[SevenNet-l3i5+D3(BJ) (machine-learned potential)] Lu2Zr2O7 (C2/m) (remark: without LO-TO splitting): highest-frequency Γ mode without LO–TO splitting = 865 cm^-1
[PBEsol+D3(BJ)] BiSb5Se9 (Cm) (remark: doubtful: it includes the strain energy of another functional's geometry): formation energy per atom = -0.3 eV atom⁻¹
[r2SCAN+SOC] Pd2P (Fm-3m), Pt substituting for Pd, 1 in 16: average DOS within approximately ±0.4 eV of the Fermi level = 0.631 states/eV per atom
[r2SCAN+SOC] HfMoN2 (P312), point defect Bi_{Mo} (site 3 of 3), 1 in 9 (remark: doubtful: it includes the strain energy of another functional's geometry): ΔE_sub = 5.5 eV
[PET-OMat-S (machine-learned potential)] Sc2Ir5P2 (P4/mmm), neutral point defect V_{Ir} (14-fold site), 36-atom cell, from the pure elements: energy of formation = 1.6 eV
[MACE-MPA-0 (machine-learned potential)] BaBi2O6 (Fddd): V/N = 18 Å³ per atom
[DD-RSH-CAM] BaCoSe2O8 (R-3), neutral point defect F_{i}, 36-atom cell: theoretical E_gap (HOMO-LUMO) = 4.637 eV, net spin magnetisation per cell = 10 μB, largest single-site spin moment (m_max) = 3.514 μB
[DFT-HSE06] Li2RaSnSe4(1 0 0) surface (I-42m), 10.7 Å film: specific surface energy = 0.3 J/m²
[HSE06+D3(BJ)] Sn4PtS8Se2 (P3m1), point defect As_{Se} (next to 3 Pt), 1 in 6: theoretical largest energy gap near the Fermi level = 0.352 eV, theoretical E_gap (HOMO-LUMO) = 0.000 eV
[DFT-PBEsol] Ti2TaNbC4 (R-3m), neutral point defect V_{Ta}, 32-atom cell, from the pure elements: energy of formation = 6.9 eV
[DFT (LDA)] KP2BiSe6 (P21), Ge substituting for Bi, 1 in 4: net spin magnetisation per cell = 1 μB, largest single-site spin moment (m_max) = 0.288 μB
[DFT-PBEsol] Mg2Pd5Al(1 0 0) surface (Pbam), 10.8 Å film: specific surface energy = 1.7 J/m²